First-principles data

Within DFT-PBEsol, Ga6AlN7 (R3m) is found to have a formation energy of -0.70 eV/atom.